Computed values

crystal  case  theory  remark  result
rutile GeO2  Mo incorporated on the Ge sublattice, charge +1, spin 1/2, about D2h symmetry  r²SCAN on HSE06 geometries  -  net spin on all the Ge atoms 0.06 electrons; net spin on all the Mo atoms 0.81 electrons; net spin on all the O atoms 0.13 electrons
zinc-blende Si0.5Ge0.5  vanadium interstitial defect, ordered alloy, spin-1/2 defect with charge 0, symmetry close to C_3v  DD-PBE0 on HSE06 geometries  the ground state is unsure  net spin on all the Ge atoms 0.13 electrons; net spin on all the Si atoms -0.03 electrons; net spin on all the V atoms 0.90 electrons